Calculated properties

- tetragonal BaRuRhP2 [I-4m2]: DFT (r2SCAN) (remark: metallic, and in good metals electrons carry most of the heat) electronic thermal conductivity κe at 300 K estimated using the Wiedemann-Franz law 28 W/m-K, B/G 1.82, longitudinal speed of sound 5.09 km/s, transverse speed of sound 2.87 km/s, average speed of sound 3.19 km/s, Debye temperature TD 350 K, glass limit of κ_lat 0.82 W/m-K
- monoclinic Mn3Ga2Al2 [C2/m]: DFT (r2SCAN) (remark: metallic, and in good metals electrons carry most of the heat) electronic contribution to the thermal conductivity (WF law, PBEsol, 300 K) 13 W/m-K, B/G 1.39, longitudinal speed of sound 5.68 km/s, transverse speed of sound 3.44 km/s, average speed of sound 3.80 km/s, Debye temperature TD 468 K, glass limit of κ_lat 1.2 W/m-K
- cubic Li2PtSb [F-43m]: DFT (r2SCAN) (remark: metallic, and in good metals electrons carry most of the heat) electronic thermal conductivity κe at 300 K estimated using the Wiedemann-Franz law 44 W/m-K, B/G 2.62, longitudinal speed of sound 3.92 km/s, transverse speed of sound 1.97 km/s, average speed of sound 2.21 km/s, Debye temperature TD 263 K, glass limit of κ_lat 0.70 W/m-K
- NbNi2Zn [P4/mmm]: DFT (r2SCAN) (remark: metallic, and in good metals electrons carry most of the heat) electronic thermal conductivity κe at 300 K estimated using the Wiedemann-Franz law 59 W/m-K, B/G 2.52, longitudinal speed of sound 5.66 km/s, transverse speed of sound 2.88 km/s, average speed of sound 3.23 km/s, Debye temperature TD 411 K, glass limit of κ_lat 1.2 W/m-K
- tetragonal ScMg2ZrCu2Au2 [P-4m2]: DFT (r2SCAN) (remark: metallic, and in good metals electrons carry most of the heat) electronic thermal conductivity κe at 300 K estimated using the Wiedemann-Franz law 24 W/m-K, B/G 2.80, longitudinal speed of sound 4.31 km/s, transverse speed of sound 2.12 km/s, average speed of sound 2.38 km/s, Debye temperature TD 274 K, glass limit of κ_lat 0.71 W/m-K
- tetragonal ScTa4C4 [I4/m]: DFT (r2SCAN) (remark: metallic, and in good metals electrons carry most of the heat) electronic contribution to the thermal conductivity (WF law, PBEsol, 300 K) 59 W/m-K, B/G 1.44, longitudinal speed of sound 6.28 km/s, transverse speed of sound 3.77 km/s, average speed of sound 4.17 km/s, Debye temperature TD 535 K, glass limit of κ_lat 1.4 W/m-K